DFT results

CsTlNiSe2 [Imm2] was studied in DFT-PBEsol, where its E_f equals -0.53 eV/atom.

Within vdW-DF-cx, HfMn2AsP [P4/mmm] (1 + 1 superlattice) (remark: doubtful: it includes the strain energy of another functional's geometry) is found to have an E_f of -0.52 eV/atom.

1T-platinum diselenide was studied in DFT (LDA) (remark: doubtful: it relaxed to a cell whose proportions differ from the given one's by over 8%), where its theoretical band-gap energy equals 0.00 eV. Measurements on PtSe2 (1T, P-3m1) find a band gap of 0.62 eV (film, bilayer, scanning tunneling spectroscopy).

Co8FeAg [P2/m, No. 10] (1 + 1 superlattice) was studied in DFT-PBEsol, where its mean Fe–neighbor distance (12 nearest neighbors) equals 2.548 Å and its mean Ag–neighbor distance (12 nearest neighbors) equals 2.567 Å.

Within DFT-r2SCAN, TaNi2Pd [Pmmn] is found to have a mean atomic volume of 13.2 Å³ per atom.

Within DFT-PBEsol, wurtzite magnesium sulfide [P63mc, No. 186] is found to have a hole effective mass (harmonic mean over directions) of 0.678 m0, an isotropic shear modulus μ (Hill approximation) of 17.75 GPa, a Young's modulus E in the Hill approximation of 48.33 GPa, a C11 of 85.09 GPa, a C12 of 50.52 GPa and a C13 of 44.25 GPa.

L12 Ni3Ge [Pm-3m] was studied in MACE-MPA-0 (machine-learned potential), where its E_f equals -0.28 eV/atom. When it is measured, the formation enthalpy is -117 kJ/mol.

MoCr5Al2 [P-4m2, No. 115] was studied in MACE-MPA-0 (machine-learned potential), where its C44 equals 86.95 GPa, its highest zone-center phonon frequency of the computed cell equals 353.8 cm⁻¹, its Poisson's ratio (Voigt–Reuss–Hill average) equals 0.261, its aggregate compressional wave velocity V_P equals 6.946 km s⁻¹, its v_t (polycrystal) equals 3.951 km s⁻¹ and its Debye characteristic temperature from elastic data equals 558.0 K.

Sc4Hf2TlIn [P4/mmm, No. 123] (2 + 2 superlattice) was studied in DFT-HSE06, where its theoretical band-gap energy equals 0.00 eV.

Within AM05, ordered Cd0.5Hg0.5Te [P4/nmm, No. 129] (2 + 2 superlattice) is found to have a mean atomic volume of 27.4 Å³ per atom.

Within DFT-PBEsol, AuAlS2 [P3m1, No. 156] is found to have a hole effective mass (harmonic mean over directions) of 0.510 m0 and a highest zone-center phonon frequency of the computed cell of 454.6 cm⁻¹.

NiPtO4 [P-3m1] (3 + 3 superlattice) was studied in DFT-HSE06 (remark: doubtful: it includes the strain energy of another functional's geometry), where its E_f equals -0.45 eV/atom.

Ni2Zn2Ge [P-3m1, No. 164] was studied in RPA@r2SCAN, where its E_f equals -0.21 eV/atom.

RbAuC2 [P42/mmc, No. 131] was studied in DFT-r2SCAN (remark: doubtful), where its hole effective mass (harmonic mean over directions) equals 0.700 m0.

Within DFT-r2SCAN, Ba2Zn4Si3Ge [Amm2, No. 38] is found to have an E_f of -0.37 eV/atom.

Within DFT-HSE06, ordered YSn0.5Ge0.5 [Amm2, No. 38] (1 + 1 superlattice) is found to have an E_f of -0.91 eV/atom.